Calculated properties

We ran hybrid DFT (HSE06) on rhombohedral SrTh(BO₃)₂ in R3̄, rhombohedral and found that its calculated band gap Eg is 6.4 eV.
When rhombohedral PbPd(BO₃)₂ in R3̄, rhombohedral is calculated with DFT (r2SCAN), the V/N is 12 Å³/atom.